When the aqueous cleavage of the Si-N bond of Si(NHSiH3)(OSiH3)(OH)-NHSiH3 (a cluster model of silicon oxynitride) by water (3 further explicit waters, in pure water, associative path) is calculated with r2SCAN-D4/SMD//B3LYP-D4 (remark: this method missed its lab check; in ωB97M-V/SMD it lies below a neighboring minimum, so is no barrier from that side), the Gibbs energy of the first transition state relative to the separated reactants (Si-O forms and 2 H transfers, 25 °C) is 67.6 kJ/mol, the Gibbs energy of the second transition state relative to the separated reactants (H transfer, 25 °C) is 67.0 kJ/mol and the Gibbs energy of the third transition state relative to the separated reactants (Si-N breaks, 25 °C) is 20.4 kJ/mol.